| Formula | Symmetry | System | Functional | Remark | Result |
|---|---|---|---|---|---|
| hexagonal Ru | P63/mmc, #194 | adsorbed atomic N on the (0001) surface, (01-19) vicinal surface, no reconstruction, A/B step alternation, avg. terrace width 10.5 Å, B step (close-packed edge, triangular microfacet), 1 N per 8.1 Å of step length | RPBE on rescaled PBEsol geometries | not checked against measurements | step-edge binding energy Eb (most favourable terrace site to most favourable step site, positive for attraction to the step) -0.30 eV; change in step formation energy per unit length when N moves from a terrace site to a step site 37 meV/Å; log10 of the step-to-terrace site occupancy ratio (most stable site of each, dilute Boltzmann estimate at 25 °C) -5.1; log10 of the step-to-terrace site occupancy ratio (most stable site of each, dilute Boltzmann estimate at 200 °C) -3.2; log10 of the step-to-terrace site occupancy ratio (most stable site of each, dilute Boltzmann estimate at 400 °C) -2.3 |
| the gas-phase reaction Ru(EtCp)(dmpd) + Si(OH)4 → Ru(OSi(OH)3)(EtCp) + Hdmpd | - | second reactant: a molecular model of a silanol, in a model with no Si-H; surface modeled: silica; Hdmpd: 2,4-dimethyl-1,3-pentadiene, dmpd: 2,4-dimethylpentadienyl | transition-state theory with Eckart tunneling on r2SCAN-D4//ωB97X-D3(BJ) | not checked against measurements; part of the path wasn't followed, so the barrier may be higher | base-10 logarithm of the limiting high-pressure rate constant k∞ in cm³ molecule⁻¹ s⁻¹ at 100 °C -27.8; base-10 logarithm of the limiting high-pressure rate constant k∞ in cm³ molecule⁻¹ s⁻¹ at 200 °C -23.5; base-10 logarithm of the limiting high-pressure rate constant k∞ in cm³ molecule⁻¹ s⁻¹ at 300 °C -20.9; base-10 logarithm of the limiting high-pressure rate constant k∞ in cm³ molecule⁻¹ s⁻¹ at 400 °C -19.7 |
| clean β-Ga2O3(010) | - | reaction Ga* + Htfac(g) → Ga(tfac)* + H* (on O) (tfac = trifluoroacetylacetonate) at a top Ga atom (originally bonded to 3 O), surface unit cell of 1.37 nm² | ωB97M-V//r2SCAN+rVV10 | not checked against measurements; the surface is metastable, as it has a lower form | reaction energy ΔE for taking up the ligand -3.37 eV |
| reaction TiBr4(g) + 5/2 [AlCl3]2(g) + 7/2 H2(g) → TiAl(s) + 4 AlBrCl2(g) + 7 HCl(g) | - | - | rev-vdW-DF2 | this method missed its lab check, putting depositions too far uphill | electronic contribution to the reaction energy 10.24 eV; Gibbs free energy of reaction at 200 °C and 1 bar partial pressure of each gas 6.98 eV; Gibbs free energy of reaction at 300 °C and 1 bar partial pressure of each gas 6.33 eV; Gibbs free energy of reaction at 400 °C and 1 bar partial pressure of each gas 5.70 eV |
| reaction AlCl* → Al* + Cl* on the Al/Ni-terminated NiAl(110) surface | - | - | optB88-vdW//rev-vdW-DF2 | this method puts whole depositions too far uphill | energy of reaction with all species adsorbed separately 1.10 eV |
| Sr-substituted wurtzite ZnO (25% cation-site substitution) | - | no applied stress, one quasirandom Zn36Sr12O48 supercell, lowest-energy route found for polarity inversion of 48 f.u., path unconstrained | HSE06 on r2SCAN+rVV10 geometries | not checked against measurements | transition-state energy for polarization switching, relative to the initial polar state 28.5 meV per formula unit |
| cubic Al | Fm-3m, #225 | Au on Al's site at the top of the slip by 1/6[11-2] on (111) | PBEsol on r2SCAN geometries | not checked against measurements | segregation energy at the site closest to the fault plane (negative = bound) -0.032 eV |
| the gas-phase dissociative ionization e⁻ + GaMe2(OH2) → GaMe(OH2) + CH3⁺ + 2 e⁻ | - | - | B2GP-PLYP-D3(BJ)//ωB97X-D3(BJ) | not checked against measurements | thermochemical threshold at 0 K 11.24 eV |
| β-Si3N4(0001) (6.0 NH2/nm², 6.0 NH/nm²) | - | surface N atom (bonded to H and Si, and to Si of the adsorbate; donating an H bond to N; level with the adsorbate-free surface's top heavy atom) beside the adsorbed product of the step N-H* + SiHCl3 → N-SiHCl2* + HCl, 0.67 nm⁻² coverage | PBEsol ΔSCF on r2SCAN+rVV10 geometries | its lab check passed, but had no case like this; the product may have lower forms | EB(N 1s) (adsorbate-free surface E_vac = 0, calibrated to one experimental line) 401.74 eV; ΔEB(N 1s) relative to the substrate line 1.19 eV |
| the reaction OSiO* → SiO* + O* on Al-terminated Al3Ti(110) | - | - | optB88-vdW//rev-vdW-DF2 | the same calculation in rev-vdW-DF2 missed its lab check; the surface itself rearranges | activation barrier relative to the adsorbed reactant 0.33 eV |
| atomic H adsorbed on Mo(321) precovered with 7.8 H per nm² | - | 1.67 nm² cell | optB88-vdW//rev-vdW-DF2 | the same calculation in rev-vdW-DF2 missed its lab check on clean surfaces | ΔE_form, H2(g) reference -0.65 eV |
| gas-phase reaction Ta(NtBu)(NEtMe)3 + HF → Ta(NtBu)F(NEtMe)2 + HNEtMe | - | - | transition-state theory on r2SCAN-D4//PBE0-D3(BJ) | not checked against measurements; the reactants first form a complex; the barrier from the reactants' complex may be much higher | base-10 logarithm of the per-molecule reaction rate in s⁻¹ at 200 °C and p(co-reactant) = 100 Pa 6.7; base-10 logarithm of the per-molecule reaction rate in s⁻¹ at 300 °C and p(co-reactant) = 100 Pa 5.9; base-10 logarithm of the per-molecule reaction rate in s⁻¹ at 400 °C and p(co-reactant) = 100 Pa 5.3 |